First-principles data

## (100)-oriented intermetallic Nb4W5 surface (No. 139), 19.2 Å thick
HISS results
computed band gap: 0.00 eV

## intermetallic Ti2TaSn (No. 131), manganese at the titanium position (MnTi), sublattice concentration 1/16
DFT-HSE06 results
spin polarisation near the Fermi level: 1.11 %
largest spin moment on one atom: 4.044 μB

## Zr3Nb2Ge3 (zirconium niobium germanide) (No. 193)
r2SCAN+D3(BJ) results
density of states within about 0.4 eV of the Fermi level: 0.548 states/eV per atom

## RbKAuAs (rubidium potassium gold arsenide) (No. 40)
DFT-PBEsol results
remark: without LO-TO splitting
highest zone-center phonon frequency: 212 cm⁻¹

## KCu3Se2 (potassium copper selenide) (No. 12)
DFT (LDA) results
computed gap between filled and empty levels: 0.000 eV

## Heusler MnCo2Si (Fm-3m), Be substituting for Co, 1 in 16
DFT-r2SCAN results
substitution energy: 1.04 eV

## (100)-oriented intermetallic Ru3Rh surface (No. 44), 5.4 Å thick
r2SCAN+SOC results
work function: 4.56 eV

## In3Ga2Te3Se2 (I4/mmm), (100) surface, 4.2 Å film
DFT-PBEsol results
remark: doubtful
density of states within about 0.2 eV of the Fermi level: 0.275 states/eV per atom